DFT results

r2SCAN molecular dynamics predicts that the recoil ejection of Cl from the surface of pristine Si(100) in the p(2×2) buckled-dimer reconstruction after an uptake of 3.4 HCl nm⁻² (kick along the outward normal to the Cl atom, which has 1 Cl-Si bond to the surface and is outermost, 1.18 nm² cell at 0 K, one trajectory after a recoil of 5.032 eV) has a Cl rise (t = 10.18 fs) of 0.51 angstrom, a Cl rise (t = 22.54 fs) of 1.04 angstrom, a Cl rise (t = 37.94 fs) of 1.57 angstrom, a Cl rise (t = 55.54 fs) of 2.02 angstrom, a Cl rise (t = 79.74 fs) of 2.52 angstrom and a Cl rise (t = 108.34 fs) of 3.00 angstrom.